[DFT (r2SCAN)] Ca2Au6Al3 [R-3c]: field gradient Vzz (Au) = 19.3 ×10²¹ V/m², field gradient's asymmetry (Au) = 0.62
[DFT (r2SCAN)] Rh3AuGe4 [Pm]: field gradient Vzz (Au) = 15.0 ×10²¹ V/m², field gradient's asymmetry (Au) = 0.61, quadrupole coupling size (Au) = 199 MHz, highest NQR line (Au) = 105 MHz
[r²SCAN+rVV10] BaFeB [P4/nmm]: field gradient Vzz (B) = 1.27 ×10²¹ V/m², field gradient's asymmetry (B) = 0.00, quadrupole coupling size (B) = 1.24 MHz, highest NQR line (B) = 0.622 MHz
[DFT (r2SCAN)] PdPt₂Ge₄ [C2/m]: field gradient Vzz (Pt) = 10.3 ×10²¹ V/m², field gradient's asymmetry (Pt) = 0.70
[DFT (r2SCAN)] BaPt₄Ga₄ [P4₂/nmc]: field gradient Vzz (Pt) = -23.8 ×10²¹ V/m², field gradient's asymmetry (Pt) = 0.41
[DFT (r2SCAN)] La₂Ni₃IrP₄ [P4̄m2]: field gradient Vzz (Ir) = -13.1 ×10²¹ V/m², field gradient's asymmetry (Ir) = 0.00
[DFT (r2SCAN)] NiPt₆Cu₅ [P2/m]: field gradient Vzz (Ni) = 1.98 ×10²¹ V/m², field gradient's asymmetry (Ni) = 0.33, quadrupole coupling size (Ni) = 7.76 MHz, highest NQR line (Ni) = 3.95 MHz
[DFT (r2SCAN)] ThMgIr₄ [F4̄3m]: field gradient Vzz (Ir) = -22.5 ×10²¹ V/m², field gradient's asymmetry (Ir) = 0.00, quadrupole coupling size (Ir) = 444 MHz, highest NQR line (Ir) = 222 MHz
[DFT (r2SCAN)] Zr₃Ir₄Ge₂Si₂ [Immm]: field gradient Vzz (Ir) = -12.9 ×10²¹ V/m², field gradient's asymmetry (Ir) = 0.18, quadrupole coupling size (Ir) = 255 MHz, highest NQR line (Ir) = 128 MHz
[DFT (r2SCAN)] RbIrO4 [C2/c]: field gradient Vzz (Ir) = 5.47 ×10²¹ V/m², field gradient's asymmetry (Ir) = 0.48
[r²SCAN+rVV10] CsRb₃Au₂P₂ [Pm]: field gradient Vzz (Au) = -59.6 ×10²¹ V/m², field gradient's asymmetry (Au) = 0.01
[DFT (r2SCAN)] YIr2AlB [Cmcm]: field gradient Vzz (Ir) = -20.1 ×10²¹ V/m², field gradient's asymmetry (Ir) = 0.09, quadrupole coupling size (Ir) = 397 MHz, highest NQR line (Ir) = 199 MHz
[DFT (r2SCAN)] SrPtCd [Pnma]: field gradient Vzz (Pt) = -14.8 ×10²¹ V/m², field gradient's asymmetry (Pt) = 0.94
[DFT (r2SCAN)] FePd₂Pt [P4/mmm]: field gradient Vzz (Pt) = -2.21 ×10²¹ V/m², field gradient's asymmetry (Pt) = 0.00
[DFT (r2SCAN)] Rh₄IrIn₅ [P4/mmm]: field gradient Vzz (Ir) = 3.92 ×10²¹ V/m², field gradient's asymmetry (Ir) = 0.00, quadrupole coupling size (Ir) = 77.4 MHz, highest NQR line (Ir) = 38.7 MHz
[DFT (r2SCAN)] PtZnSi [Pnma]: field gradient Vzz (Pt) = -19.5 ×10²¹ V/m², field gradient's asymmetry (Pt) = 0.16